Computed values

## CaIrPtSi2 [I-4m2]
HSE12 results
lowest optical phonon at the zone centre (negative if imaginary): 111.8 cm⁻¹

## Ca2AuO2I [R-3m]
PET-MAD-S 1.6 (machine-learned potential) results
lowest optical phonon at the zone centre (negative if imaginary): 56.56 cm⁻¹
mean lattice thermal conductivity at 300 K: 5.148 W/(m K)
lattice thermal conductivity across the c axis at 300 K: 6.027 W/(m K)
lattice thermal conductivity along the c axis at 300 K: 3.388 W/(m K)
mean lattice thermal conductivity at 300 K with a single isotope of each element: 5.188 W/(m K)

## Ag2PbCdCl6 [R3]
DFT-PBEsol results
lowest optical phonon at the zone centre (negative if imaginary): 39.94 cm⁻¹

## TaNbCo3Cu [R3m], +3% biaxial strain in the (0001) plane
DFT-PBEsol results
lowest optical phonon at the zone centre (negative if imaginary): -82.00 cm⁻¹

## MgRh2B2 [I4/mmm]
MACE-MPA-0 (machine-learned potential) results
lowest optical phonon at the zone centre (negative if imaginary): 133.4 cm⁻¹

## Pb3ZnSe3Te [R3m], on the lattice of Pb3CdSe3Te
GFN1-xTB (tight binding) results
lowest optical phonon at the zone centre (negative if imaginary): -32.40 cm⁻¹

## AgZnCl3 [Cmc21]
PET-MAD-S 1.6+D3(BJ) (machine-learned potential) results
lowest optical phonon at the zone centre (negative if imaginary): 16.41 cm⁻¹

## Ti3TaC [Pm-3m]
DFT-PBEsol results
lowest optical phonon at the zone centre (negative if imaginary): 160.8 cm⁻¹